Computed values

1. Rh2IrAl3 in P4/mmm: PBEsol (remark: without LO-TO splitting) highest optical phonon frequency at Γ 416 cm-1
2. V5Zr in Cmmm, #65: PBEsol (remark: without LO-TO splitting) highest optical phonon frequency at Γ 265 cm-1
3. TiIrAl5 in P4/mmm: HSE06 (remark: without LO-TO splitting) highest optical phonon frequency at Γ 370 cm-1
4. Lu2YF3Br6 in C2/m, #12, +1% strain along [001], no Poisson relaxation: PET-OMAD-S+D3(BJ) (machine-learned potential) (remark: without LO-TO splitting) highest optical phonon frequency at Γ 475 cm-1